| crystal | symmetry | case | functional | remark | result |
|---|---|---|---|---|---|
| titanium disilicide (TiSi$_{2}$) | Cmcm, no. 63 | La substituting for Si, lowest-energy inequivalent site, rich limits bounded by the elemental phases or spontaneous vacancy formation, competing compounds not considered | PBEsol on r²SCAN geometries | not checked against measurements | solution energy (Ti-rich, La from bulk La) 2.85 eV; solution energy (Si-rich, La from bulk La) 3.86 eV |
| Ti2CN | I41/amd | Pd on Ti's site, an ordered alloy | RPBE on r²SCAN geometries | not checked against measurements | solution energy (against bulk Pd and bulk Ti) 5.80 eV |
| TaN | P-62m | I trapped at a vacancy of Ta, the lowest of the inequivalent Ta sites, I next to 3 N and 1 Ta, including the vacancy's formation, I taken from HI with release of H2, removed Ta referred to the pure element | r²SCAN+rVV10 on rescaled r²SCAN geometries | not checked against measurements | solution energy (without zero-point energy) 8.14 eV; solution energy (with zero-point energy from r2SCAN) 8.16 eV |
| tantalum diboride (TaB$_{2}$) | P6/mmm, no. 191 | Pd substituting for Ta | optB86b-vdW on r²SCAN geometries | not checked against measurements | solution energy (against bulk Pd and bulk Ta) 2.35 eV |
| Ti atom dissolved interstitially in amorphous AlN | - | total charge +3, E$_{F}$ halfway between the band edges, sample mean over cells with the metal at each cell's lowest-energy site | DD-PBE0 on r²SCAN geometries | not checked against measurements; a learned potential made the glass; charge or spin leaves the guest in some cells | solution energy (against a free Ti atom) -3.97 eV |
| iridium dioxide (IrO$_{2}$) | P4$_{2}$/mnm, no. 136 | Zn substituting for O | PBEsol on r²SCAN geometries | not checked against measurements | solution energy (against bulk Zn and O2) 4.50 eV |
| MoC | P-6m2 | Pd on Mo's site, rich limits set by the pure elements or spontaneous vacancies, ignoring other compounds | optB86b-vdW on r²SCAN geometries | not checked against measurements | solution energy (Mo-rich, Pd from bulk Pd) 3.17 eV; solution energy (C-rich, Pd from bulk Pd) 2.72 eV |
| platinum dialuminide (PtAl$_{2}$) | Fm$\bar{3}$m, no. 225 | Sc substituting for Al | optB86b-vdW on r²SCAN geometries | not checked against measurements | solution energy (against bulk Sc and bulk Al) -0.06 eV |
| Ca atom dissolved interstitially in amorphous Ga$_{2}$O$_{3}$ | - | total charge +2, E$_{F}$ halfway between the band edges, sample mean over cells with the metal at each cell's lowest-energy site | r²SCAN+rVV10 on r²SCAN geometries | not checked against measurements; a learned potential made the glass | solution energy (against bulk Ca) -6.10 eV; solution energy (against a free Ca atom) -8.34 eV |
| an extra Ti atom in amorphous Ta39Al14N47 | - | relaxed from the largest voids, mean over sites | RPBE on r²SCAN geometries | not checked against measurements; a learned potential made the glass | solution energy (against bulk Ti) 0.10 eV |
| iridium (Ir) | Fm$\bar{3}$m, no. 225 | K substitutional | RPBE on r²SCAN geometries | not checked against measurements | solution energy (against bulk K) 5.29 eV |
| Ti2AlN | P63/mmc | interstitial O, most stable site, O next to 3 Al and 2 Ti, O taken from O2 gas | DFT (r2SCAN) | not checked against measurements | solution energy (without zero-point energy) -3.78 eV; solution energy (with zero-point energy) -3.75 eV |
| amorphous GeSe2 | - | one Ne atom, at one cell's lowest site, centred 3.36 Å from the nearest atom of the undisturbed glass, closest contact Ne to Se 3.37 Å | PBE0-D3(BJ) on r²SCAN+rVV10 geometries | not checked against measurements; a learned potential made the glass | solution energy (from the free gas, negative if bound) -0.07 eV |
| AlTiN$_{2}$ | I4$_{1}$/amd, no. 141 | Cl interstitial defect, lowest-energy site, Cl referenced to gas-phase Cl$_{2}$ | r²SCAN+rVV10 on rescaled r²SCAN geometries | not checked against measurements; the small cell strains the interstitial, raising its energy | solution energy (without zero-point energy) 7.41 eV; solution energy (with zero-point energy from r2SCAN) 7.45 eV |
| Al$_{3}$Ru$_{2}$ | I4/mmm, no. 139 | Pd substituting for Al, energetically preferred site among the inequivalent ones | optB86b-vdW on r²SCAN geometries | not checked against measurements | solution energy (against bulk Pd and bulk Al) 1.53 eV |
| tantalum monocarbide (TaC) | Fm$\bar{3}$m, no. 225 | Bi substituting for C, chemical potentials bounded by the elemental phases or spontaneous vacancy formation, competing compounds not considered | DFT (r2SCAN) | not checked against measurements; may not be converged with the cell's size | solution energy (Ta-rich, Bi from bulk Bi) 10.00 eV; solution energy (C-rich, Bi from bulk Bi) 10.63 eV |
| MoSi2 | I4/mmm | O trapped at a vacancy of Mo, O next to 3 Si, including the vacancy's formation, O taken from O2 gas, removed Mo referred to the pure element | RPBE on rescaled r²SCAN geometries | not checked against measurements; vacancy energies converge slowly with the cell's size in this crystal | solution energy (without zero-point energy) 1.97 eV; solution energy (with zero-point energy from r2SCAN) 2.01 eV |
| In atom dissolved interstitially in amorphous Ga$_{2}$O$_{3}$ | - | total charge +1, E$_{F}$ halfway between the band edges, sample mean over cells with the metal at each cell's lowest-energy site | r²SCAN+rVV10 on r²SCAN geometries | not checked against measurements; a learned potential made the glass; charge or spin leaves the guest in some cells | solution energy (against bulk In) -1.51 eV; solution energy (against a free In atom) -4.15 eV |
| Sn atom dissolved interstitially in amorphous Ni$_{50}$Zr$_{50}$ | - | relaxation started from the biggest holes in the network, averaged over sites | RPBE on r²SCAN geometries | not checked against measurements; a learned potential made the glass | solution energy (against bulk Sn) -0.24 eV |
| AlTa$_{2}$C | P6$_{3}$/mmc, no. 194 | Rh substituting for Ta | RPBE on r²SCAN geometries | not checked against measurements | solution energy (against bulk Rh and bulk Ta) 1.48 eV |
| molybdenum mononitride (MoN) | Pnma, no. 62 | F interstitial defect, ground-state interstitial configuration, 3 Mo + 4 N nearest neighbours of F, N host atoms displaced from ideal positions, μ_F from F$_{2}$ gas | PBEsol on rescaled r²SCAN geometries | not checked against measurements; the defect's cell may have distorted, which slightly raises its energy | solution energy (without zero-point energy) 2.30 eV; solution energy (with zero-point energy from r2SCAN) 2.36 eV |
| NiSi2 | Fm-3m | C trapped at a vacancy of Si, C next to 4 Si, one Ni atom moved from its own site to a site of Si, including the vacancy's formation, C taken from diamond, removed Si referred to the pure element | PBEsol on rescaled r²SCAN geometries | not checked against measurements | solution energy (without zero-point energy) 3.24 eV |
| purple gold (AuAl$_{2}$) | Fm$\bar{3}$m, no. 225 | Re substituting for Al, chemical potentials bounded by the elemental phases or spontaneous vacancy formation, competing compounds not considered | optB86b-vdW on r²SCAN geometries | not checked against measurements; a moment differs between the k-meshes | solution energy (Au-rich, Re from bulk Re) 2.74 eV; solution energy (Al-rich, Re from bulk Re) 3.40 eV |
| Al$_{3}$Ni$_{2}$ | P$\bar{3}$m1, no. 164 | Sn substituting for Ni | RPBE on r²SCAN geometries | not checked against measurements | solution energy (against bulk Sn and bulk Ni) 2.97 eV |
| Au atom dissolved interstitially in amorphous Si$_{3}$N$_{4}$ | - | total charge +2, E$_{F}$ halfway between the band edges, sample mean over cells with the metal at each cell's lowest-energy site | r²SCAN+rVV10 on r²SCAN geometries | not checked against measurements; a learned potential made the glass; charge or spin leaves the guest in some cells; the guest binds to a flaw of the glass in some cells | solution energy (against bulk Au) 4.13 eV; solution energy (against a free Au atom) 0.31 eV |
| niobium subnitride (Nb$_{2}$N) | P$\bar{3}$1m, no. 162 | K substituting for Nb, chemical potentials bounded by the elemental phases or spontaneous vacancy formation, competing compounds not considered | DFT (r2SCAN) | not checked against measurements | solution energy (Nb-rich, K from bulk K) 5.28 eV; solution energy (N-rich, K from bulk K) 3.70 eV |
| dititanium nitride (Ti$_{2}$N) | P4$_{2}$/mnm, no. 136 | B interstitial defect, B incorporated from B$_{2}$H$_{6}$ with loss of H$_{2}$, at its preferred site coordinated to 6 Ti and 2 N | DFT (r2SCAN) | not checked against measurements | solution energy (without zero-point energy) 0.69 eV; solution energy (with zero-point energy) 0.36 eV |
| rhodium aluminide (RhAl) | Pm$\bar{3}$m, no. 221 | Mn substituting for Al | optB86b-vdW on r²SCAN geometries | not checked against measurements | solution energy (against bulk Mn and bulk Al) 1.39 eV |
| Co atom dissolved interstitially in amorphous TiSi$_{2}$O$_{6}$ | - | total charge +2, E$_{F}$ halfway between the band edges, sample mean over cells with the metal at each cell's lowest-energy site | r²SCAN+rVV10 on r²SCAN geometries | not checked against measurements; a learned potential made the glass; the glass settled further in some cells | solution energy (against bulk Co) 0.05 eV; solution energy (against a free Co atom) -4.84 eV |
| Sn atom dissolved interstitially in amorphous TaB$_{2}$ | - | relaxation started from the biggest holes in the network, averaged over sites | PBEsol on r²SCAN geometries | not checked against measurements; a learned potential made the glass | solution energy (against bulk Sn) 3.52 eV |
| tungsten semicarbide (W$_{2}$C) | P$\bar{3}$1m, no. 162 | vanadium interstitial defect | DFT (r2SCAN) | not checked against measurements | solution energy (against bulk V) 3.85 eV |
| AlMo$_{3}$ | Pm$\bar{3}$n, no. 223 | Mg substituting for Al, chemical potentials bounded by the elemental phases or spontaneous vacancy formation, competing compounds not considered | RPBE on r²SCAN geometries | not checked against measurements | solution energy (Mo-rich, Mg from bulk Mg) 0.90 eV; solution energy (Al-rich, Mg from bulk Mg) 1.83 eV |